Within vdW-DF2, Ca10N4SeS3 (P1) (remark: doubtful: it includes the strain energy of another functional's geometry) is found to have an energy of mixing ΔE_mix (reference states: Ca5N2Se2 and Ca5N2S2, both in space group C2/m) of 1.262 meV per atom. Ca10N4Se3S (P1) was studied in vdW-DF3-opt2, where its energy of mixing ΔE_mix (reference states: Ca5N2Se2 and Ca5N2S2, both in space group C2/m) equals 1.209 meV per atom. Within LDA, Ca5N2SeS (Cm) (remark: doubtful: it includes the strain energy of another functional's geometry) is found to have an energy of mixing ΔE_mix (reference states: Ca5N2Se2 and Ca5N2S2, both in space group C2/m) of 2.655 meV per atom.